{"compound": "transition state for the protolysis reaction SnCl4 + CH3CH(CH3)OH → Sn(CH3CH(CH3)O)Cl3 + HCl in the gas phase", "system": "singlet pathway", "method": "ωB97X-D3(BJ)", "magnitude of the imaginary frequency [cm-1]": 398, "total Hirshfeld charge on the first reactant's atoms [e]": -0.08}